Formula, Case, Theory, Remark, Result
gaseous SbCl3(NH3), name: amminetrichloroantimony, ωB97M-V//ωB97X-D3(BJ), not checked against measurements, vertical ionization energy 9.75 eV; adiabatic ionization potential 9.13 eV; adiabatic EA with the anion optimized to a complex of weakly interacting fragments 1.67 eV; vertical photodetachment energy of the anion (loosely associated fragments) 3.89 eV
gaseous AsH2(OtBu), name: (tert-butoxy)arsine, PBE0-D3(BJ)//ωB97X-D3(BJ), not checked against measurements, vertical ionization energy 9.45 eV
gaseous Y(OH), name: hydroxoyttrium, ωB97M-V//ωB97X-D3(BJ), not checked against measurements, vertical ionization energy 6.22 eV; adiabatic ionization potential 6.19 eV
gaseous AlH(NEtMe2), name: (ethyldimethylamine)hydridoaluminium, ωB97M-V//ωB97X-D3(BJ), not checked against measurements, vertical ionization energy 6.51 eV; adiabatic ionization potential 6.16 eV